{"compound": "CrB-type manganese monoboride", "system": "(001) surface plane, 13.2 Å film", "method": "HSE", "work function [eV]": 4.4}
{"compound": "CdIn4Sb4S", "space_group": "R3m", "system": "(11-20) surface, 4.5 Å film", "method": "SG4", "remark": "doubtful: it includes the strain energy of another functional's geometry", "surface energy [J/m²]": 0.3}
{"compound": "Pd2AuSn4", "space_group": "C2/m", "method": "vdW-DF-cx", "density of states within about 0.2 eV of the Fermi level [states/eV per atom]": 0.366}
{"compound": "FePd8", "space_group": "I4/mmm", "system": "(110) surface plane, 11.6 Å film", "method": "r2SCAN+rVV10", "calculated band gap [eV]": 0.0}
{"compound": "Sr3SnGe2F18", "space_group": "Immm", "method": "HSE03", "remark": "doubtful: it includes the strain energy of another functional's geometry", "energy of mixing from SrSnF6 and SrGeF6 in the Fm-3m structure [meV/atom]": 4.093}
{"compound": "AlTiSiN", "space_group": "P6_3mc", "method": "GGA-PBEsol", "volume [Å³ per atom]": 12}
{"compound": "SrRuFeGe2", "space_group": "I-4m2", "system": "(100) surface plane, 8.2 Å film", "method": "HSE", "remark": "doubtful: it includes the strain energy of another functional's geometry", "surface energy [J/m²]": 1.2}
{"compound": "magnesium pyrovanadate", "space_group": "C2/m", "system": "(110) surface plane, 10.1 Å film", "method": "r²SCAN", "ionization potential [eV]": 7.8}
{"compound": "Ru3Ni", "space_group": "P-6m2", "system": "(11-20) surface plane, 6.7 Å film", "method": "HSE", "calculated band gap [eV]": 0.0}
{"compound": "C11b Ti2Pd", "system": "(101) surface plane, 8.8 Å film", "method": "PBEsol+DMFT", "largest lasting moment of a d shell in the paramagnet [μB]": 0.422, "largest instantaneous moment of a d shell [μB]": 1.744, "mass enhancement of the quasiparticles": 1.274}
{"compound": "LaPtSi2", "space_group": "C2/c", "system": "Ge_{Si} (3-fold site), 1 in 16", "method": "GGA-PBEsol", "substitution energy [eV]": 0.0}
{"compound": "ZnTa2SO5", "space_group": "Pm", "system": "far pair", "method": "HSE", "lattice constant a [Å]": 4.915, "lattice constant b [Å]": 9.819, "lattice constant c [Å]": 4.892, "shortest distance between the two S atoms [Å]": 5.369}
{"compound": "Y2RhSi3", "space_group": "P6_3/mmc", "method": "optB88-vdW", "density of states within about 0.4 eV of the Fermi level [states/eV per atom]": 0.327}
{"compound": "omega-elemental tantalum", "space_group": "P6/mmm", "method": "WC", "calculated band gap [eV]": 0.0, "expt.": "Ta (Im-3m): band gap 0 eV (a metal, no gap)"}
{"compound": "Hf2Ir2Co2InAl", "space_group": "P-4m2", "method": "BEEF-vdW", "density of states within about 0.4 eV of the Fermi level [states/eV per atom]": 0.389, "spin polarisation near the Fermi level [%]": 47.36, "largest spin moment on one atom [μB]": 1.016}
{"compound": "Ru3Co5", "space_group": "Cmm2", "system": "V_{Co}[0] (next to 6 Co and 6 Ru), 32-atom cell", "method": "GGA-PBEsol", "density of states within about 0.4 eV of the Fermi level [states/eV per atom]": 1.318, "spin polarisation near the Fermi level [%]": 0.11, "net spin moment of the cell [μB]": 19.8, "largest spin moment on one atom [μB]": 1.253}
{"compound": "In3Ga3PAs5", "space_group": "Pm", "system": "V_{As}[0] (site 2 of 5), 24-atom cell, from the pure elements", "method": "HSE", "remark": "doubtful: it includes the strain energy of another functional's geometry", "defect formation energy [eV]": 3.5}
{"compound": "Zr5RuFe4", "space_group": "P4/mmm", "system": "(101) surface, 6.2 Å film", "method": "GGA-PBEsol", "work function [eV]": 3.8}
{"compound": "Y3TaPt12", "space_group": "P4/mmm", "method": "r2SCAN+SOC", "density of states within about 0.4 eV of the Fermi level [states/eV per atom]": 0.465}
{"compound": "SiSn", "space_group": "P6_3mc", "system": "(11-20) surface plane, 8.4 Å film, hydrogen-capped", "method": "GGA-PBEsol", "calculated smallest direct gap [eV]": 1.699}
{"compound": "CaPtP", "space_group": "P-6m2", "system": "(11-20) surface plane, 10.0 Å film", "method": "GGA-PBEsol", "remark": "doubtful", "density of states within about 0.2 eV of the Fermi level [states/eV per atom]": 0.365}
{"compound": "Zn3SeTe2", "space_group": "Cc", "system": "(010) surface, 18.8 Å film", "method": "GAM", "remark": "doubtful: it includes the strain energy of another functional's geometry", "surface energy [J/m²]": 0.2}
{"compound": "MgRhCuSn", "space_group": "F-43m", "system": "(110) surface, 6.7 Å film", "method": "HSE", "remark": "doubtful: it includes the strain energy of another functional's geometry", "surface energy [J/m²]": 1.0}
{"compound": "2H-silver aluminium oxide", "method": "r²SCAN", "mean electron mass [electron masses]": 0.52}
{"compound": "cohenite (triiron carbide)", "method": "HSE", "energy of formation [eV per atom]": 0.2, "expt.": "formation enthalpy 25.1 kJ/mol (298 K)"}
{"compound": "Mn2Co8Al3In3", "space_group": "Pm", "method": "HISS", "density of states within about 0.4 eV of the Fermi level [states/eV per atom]": 0.288, "spin polarisation near the Fermi level [%]": -25.93, "largest spin moment on one atom [μB]": 3.919}
{"compound": "Pb2SSe", "space_group": "Fmmm", "system": "(010) surface plane, 15.0 Å film", "method": "r²SCAN", "ionization potential [eV]": 4.6}
{"compound": "MgTiRh4Zn2", "space_group": "P4/mmm", "system": "Rh_{Mg}[0], 32-atom cell, from the pure elements", "method": "SevenNet-0 (machine-learned potential)", "defect formation energy [eV]": 1.4}
{"compound": "CaScCuSe3", "space_group": "Cmcm", "system": "Ni_{Cu}, 1 in 6", "method": "r²SCAN", "net spin moment of the cell [μB]": 1, "largest spin moment on one atom [μB]": 0.812}
{"compound": "CrIr2Zn", "space_group": "P4/mmm", "method": "GGA-PBEsol", "elastic constant C13 [GPa]": 196.2, "elastic constant C33 [GPa]": 346.4, "elastic constant C44 [GPa]": 146.7, "Poisson's ratio (Hill average)": 0.284, "longitudinal speed of sound in a polycrystal [km/s]": 5.316, "transverse speed of sound in a polycrystal [km/s]": 2.919}
{"compound": "Rh5Sn3", "space_group": "Cmmm", "system": "Sb_{Sn} (8-fold site), 1 in 12", "method": "HSE", "substitution energy [eV]": 0.0}
{"compound": "CdSbO2Cl", "space_group": "P21/m", "system": "(010) surface, 12.0 Å film", "method": "vdW-DF3-opt1", "electron affinity [eV]": 3.8}